Computed values

| Formula | Space group | Case | Functional | Calculated band gap [eV] |
|---|---|---|---|---|
| Ru2CuAl3 | Cmmm | (010) surface, 18.7 Å film | PBEsol | 0.0 |
| (110)-oriented MoRh₄ surface | I4/m, tetragonal | 8.5 Å thick film | HSE12 | 0.0 |
| Fe8Ir | C2/m | - | PBEsol+DMFT | 0.0 |
| CsSe₃ | P1̄, triclinic | - | evGW@r2SCAN | 2.9 |
| (010)-oriented Ti₃Ru₃Ni₂Al₂ surface | Amm2, orthorhombic | 8.3 Å thick film | PBEsol | 0.0 |
| Ti₄RuPd | P4/mmm, tetragonal | - | PBEsol | 0.0 |
| (100)-oriented Zr₂AgAl₂ surface | P4/mbm, tetragonal | 9.9 Å thick film | HSE06 | 0.0 |
| magnesium acetylide | - | (110) surface slab, ~14 Å thick, outermost C replaced by Ge | HSE06 | 2.3 |
| (100)-oriented In₄SbTe₃ surface | I4/mmm, tetragonal | 6.1 Å thick film | LDA | 0.0 |
| (112̄0)-oriented Ti₆Ta₂Mo surface | P3̄, trigonal | 3.9 Å thick film | r2SCAN | 0.0 |
| Ni2AgCuIn8 | P422 | (110) surface, 4.6 Å film | HSE06 | 0.0 |
| CaYPt₂ | - | (110) surface slab, ca. 10 Å thick, in the ordered crystal's own setting, outermost Ca sites occupied by Ba | HISS | 0.0 |
| BaSr4Ca8 | C2/m | (110) surface, 15.5 Å film | HSE06 | 0.0 |
| TaGa₂Al | - | (100) surface slab, film thickness ca. 11 Å, Miller indices {110} in the underlying tetragonal lattice, In substitution at the outermost Al positions | HISS | 0.0 |
| CoAl6Ge2 | P-62m | (10-10) surface, 11.5 Å film | HSE06 | 0.0 |
| (110)-oriented Hf₃Zn₂In surface | P4/mmm, tetragonal | 8.5 Å thick film | HSEsol | 0.0 |
| Zr6Ru5Pd | Immm | (001) surface, 20.7 Å film | HSE06 | 0.0 |
| CsHIF7 | P-1 | - | r2SCAN+SOC | 5.0 |
| VW₃ | Immm, orthorhombic | - | PBEsol | 0.0 |
| ordered Ca₂Zn₀.₅Cd₀.₅Si | P4/mmm, tetragonal | - | r2SCAN | 0.0 |
| Ca₂LaBiO₆ | R3̄, rhombohedral | - | PBEsol | 2.3 |
| (101)-oriented TiNiCu₂ surface | P4/nmm, tetragonal | 8.8 Å thick film | HSE06 | 0.0 |
| B₆P₅N | P6̄2m, hexagonal | - | r2SCANh | 0.9 |
| La₆CSb₂ | - | (111) surface slab, ca. 12 Å thick, in the ordered crystal's own setting, outermost La sites occupied by Gd | HSE06 | 0.0 |